Computed values

Within PW6B95-D3(BJ)//ωB97X-D3(BJ), the reactant-complex minimum on the gas-phase potential energy surface for the oxidative addition RuCl4 + N2H4 → Ru(NH2)2Cl4 (spin singlet) (remark: not checked against measurements; a ground state's spin is unsure; spin-contaminated) is found to have an enthalpy at 298 K with respect to the infinitely separated reactants of -120.3 kJ/mol. the reactant complex of the gas-phase reaction Ru(cyclo[CHCHCHCHN])(EtCp) + Si(NH2)4 → Ru(cyclo[CHCHCHCHN])(NH2) + Si(NH2)3(cyclo[C(CH2CH3)CHCHCHCH]) (singlet; second reactant: a molecular model of an amino group; surface modeled: silicon nitride) was studied in ωB97M-V//ωB97X-D3(BJ) (remark: not checked against measurements), where its enthalpy at 298 K with respect to the infinitely separated reactants equals -27.2 kJ/mol. the reactant complex of the gas-phase abstraction Pt(CH3)3Cp + CH3 → Pt(CH2)(CH3)2Cp + CH4 (doublet) was studied in PW6B95-D3(BJ)//ωB97X-D3(BJ) (remark: not checked against measurements), where its enthalpy at 298 K with respect to the infinitely separated reactants equals -3.9 kJ/mol. the reactant complex (RC) for the abstraction Ti(CH3)Cl3(g) + CH3(g) → Ti(CH2)Cl3(g) + CH4(g) (spin multiplicity 2) was studied in PW6B95-D3(BJ)//ωB97X-D3(BJ) (remark: not checked against measurements), where its enthalpy at 298 K with respect to the infinitely separated reactants equals -4.9 kJ/mol. the product complex of the gas-phase ligand exchange Cu(dmap)2 + Al(CH3)2Cl → Cu(dmap)Cl + Al(dmap)(CH3)2 (doublet; dmap: 1-dimethylamino-2-propoxide) was studied in r2SCAN-D4//ωB97X-D3(BJ) (remark: not checked against measurements), where its enthalpy at 298 K with respect to the infinitely separated reactants equals -227.9 kJ/mol. Within r2SCAN-D4//ωB97X-D3(BJ), an intermediate of the gas-phase protolysis Ti(CH3)2Cp2 + HI → Ti(CH3)Cp2I + CH4 (singlet state, with the old Ti-C and the new H-C as its only reacting bonds) (remark: not checked against measurements) is found to have an enthalpy at 298 K with respect to the infinitely separated reactants of -46.6 kJ/mol. Within PBE0-D3(BJ)//ωB97X-D3(BJ), the reactant complex of the gas-phase abstraction Ir(acac)3 + H → Ir(CH3C(O)CHC(CH2)O)(acac)2 + H2 (doublet; acac: acetylacetonate) (remark: not checked against measurements) is found to have an enthalpy at 298 K with respect to the infinitely separated reactants of -2.6 kJ/mol. the initial complex formed between Al(CH3)2Cl and CH3CH2OH in the gas phase before protolytic cleavage to Al(CH3CH2O)(CH3)Cl and CH4 (spin singlet) was studied in ωB97M-V//ωB97X-D3(BJ) (remark: not checked against measurements), where its enthalpy at 298 K with respect to the infinitely separated reactants equals -100.2 kJ/mol. Within PBE0-D3(BJ)//ωB97X-D3(BJ), the product complex of the gas-phase silylation Ti(CH3)Cl3 + SiH2Cl2 → Ti(SiHCl2)(CH3)Cl2 + HCl (singlet) (remark: not checked against measurements) is found to have an enthalpy at 298 K with respect to the infinitely separated reactants of 137.2 kJ/mol. the initial complex of ReCl5 with SiH(CH3)3 on the gas-phase ligand-exchange pathway to ReHCl4 + SiCl(CH3)3 (spin multiplicity 3) was studied in ωB97M-V//ωB97X-D3(BJ) (ωB97X-V for some structures) (remark: not checked against measurements; strong spin-orbit coupling is left out), where its enthalpy at 298 K with respect to the infinitely separated reactants equals -44.4 kJ/mol. Within r2SCAN-D4//ωB97X-D3(BJ), the product complex of the gas-phase silylation YCp3 + SiH4 → Y(SiH3)Cp2 + CpH (singlet) (remark: not checked against measurements) is found to have an enthalpy at 298 K with respect to the infinitely separated reactants of 98.0 kJ/mol. Within r2SCAN-D4//ωB97X-D3(BJ), an intermediate in the gas-phase ligand metathesis CuI + BCl3 → CuCl + BCl2I (S = 0, new bonds formed and old bonds not yet broken) (remark: not checked against measurements) is found to have an enthalpy at 298 K with respect to the infinitely separated reactants of -29.7 kJ/mol. the reactant complex of the gas-phase oxidative addition NiCl2 + SiHCl3 → NiH(SiCl3)Cl2 (triplet) was studied in ωB97M-V//ωB97X-D3(BJ) (remark: not checked against measurements), where its enthalpy at 298 K with respect to the infinitely separated reactants equals -32.8 kJ/mol. Within PBE0-D3(BJ)//ωB97X-D3(BJ), the Al(C2H4)(C2H5)2···OH complex in the exit channel of the gas-phase abstraction reaction between Al(C2H5)3 and atomic oxygen (spin multiplicity 3) (remark: not checked against measurements) is found to have an enthalpy at 298 K with respect to the infinitely separated reactants of -294.2 kJ/mol. Within PBE0-D3(BJ)//ωB97X-D3(BJ), the reactant-complex minimum on the gas-phase potential energy surface for the oxidative addition RhCl(CO)2 + SiHCl3 → RhH(SiCl3)Cl(CO)2 (spin singlet) (remark: not checked against measurements) is found to have an enthalpy at 298 K with respect to the infinitely separated reactants of -59.2 kJ/mol. Within PBE0-D3(BJ)//ωB97X-D3(BJ), the reactant complex of the gas-phase abstraction Al(CH3CH(CH3)O)(CH3)2 + Cl → Al(CH3C(CH3)O)(CH3)2 + HCl (doublet) (remark: not checked against measurements) is found to have an enthalpy at 298 K with respect to the infinitely separated reactants of -198.3 kJ/mol. the initial complex formed between ReCl5 and N2H4 in the gas phase before protolytic cleavage to Re(NH2NH)Cl4 and HCl (spin multiplicity 3) was studied in ωB97M-V//ωB97X-D3(BJ) (ωB97X-V for some structures) (remark: not checked against measurements; strong spin-orbit coupling is left out), where its enthalpy at 298 K with respect to the infinitely separated reactants equals -132.2 kJ/mol. the reactant complex of the gas-phase oxidative addition Cu(hfac) + NH3 → CuH(hfac)(NH2) (singlet; hfac: hexafluoroacetylacetonate) was studied in ωB97M-V//ωB97X-D3(BJ) (remark: not checked against measurements), where its enthalpy at 298 K with respect to the infinitely separated reactants equals -127.4 kJ/mol. Within ωB97M-V//ωB97X-D3(BJ), an intermediate of the gas-phase ligand exchange Sc(N(CH3)2)3 + BH3 → ScH(N(CH3)2)2 + BH2N(CH3)2 (S = 0, new bonds formed and old bonds not yet broken) (remark: not checked against measurements) is found to have an enthalpy at 298 K with respect to the infinitely separated reactants of -243.0 kJ/mol. an intermediate of the gas-phase ligand exchange Nb((CH3)3CN)(N(CH3)2)3 + BCl3 → Nb((CH3)3CN)(N(CH3)2)2Cl + BCl2N(CH3)2 (S = 0, new bonds formed and old bonds not yet broken) was studied in r2SCAN-D4//ωB97X-D3(BJ) (remark: not checked against measurements), where its enthalpy at 298 K with respect to the infinitely separated reactants equals -169.1 kJ/mol. the exit-channel complex of the protolysis SiF3NH2(g) + NH3(g) → SiF2(NH2)2(g) + HF(g) (spin singlet) was studied in r2SCAN-D4//ωB97X-D3(BJ) (remark: not checked against measurements), where its enthalpy at 298 K with respect to the infinitely separated reactants equals 36.2 kJ/mol. Within PBE0-D3(BJ)//ωB97X-D3(BJ), the product complex of the gas-phase ligand exchange MoO2(acac)2 + SiH2I2 → MoO2(acac)I + SiH2IOC(CH3)(CHC(CH3)(O)) (singlet; acac: acetylacetonate) (remark: not checked against measurements) is found to have an enthalpy at 298 K with respect to the infinitely separated reactants of -48.0 kJ/mol. Within r2SCAN-D4//ωB97X-D3(BJ), the MoH2(O)2···SiH3Br product complex formed by gas-phase ligand exchange between MoH(O)2Br and SiH4 (spin singlet) (remark: not checked against measurements) is found to have an enthalpy at 298 K with respect to the infinitely separated reactants of 38.6 kJ/mol. Within PW6B95-D3(BJ)//ωB97X-D3(BJ), the reactant complex of the gas-phase protolysis Rh(CH2CHCH2)(CO)2 + PH3 → Rh(PH2)(CO)2 + CH3CHCH2 (singlet) (remark: not checked against measurements) is found to have an enthalpy at 298 K with respect to the infinitely separated reactants of -31.1 kJ/mol.